At the PET-OMat-S+D3(BJ) (machine-learned potential) level, trigonal MoWSSe3 in P3m1, no. 156 (biaxially strained by +3% in the (0001) plane, cell otherwise fixed) shows an energy relative to the unstrained cell of 24.97 meV/atom and a mean in-plane stress, positive in tension of 6.494 GPa.